r²SCAN+rVV10 gives Re2 cluster adsorbed on monolayer MoTe$_2$ (most stable of the structures adsorbed flat) a shortest Re-Re distance in the cluster of 2.12 Å, a shortest distance to a surface Te atom of 2.65 Å, a q$_B$(cluster) of 0.18 e, a Σm_Hirshfeld over the cluster atoms (spin only) of 0.1 μB and a cluster–support adhesion energy, E$_{adh}$ (gas-phase cluster fixed in the adsorbed geometry as reference, positive for binding) of 1.97 eV.
r²SCAN ΔSCF on r²SCAN+rVV10 geometries gives a C atom (bonded to H, O and 2 C) of intact adsorbed AlMe2(OiPr) on pristine GaN (10-10) facet (adsorption density 1.01 nm⁻²) (remark: its lab check passed, but had no case like this; at best metastable, as a reacted form is lower) an E$_B$(C 1s) (adsorbate-free surface E$_{vac}$ = 0, calibrated to one experimental line) of 291.36 eV.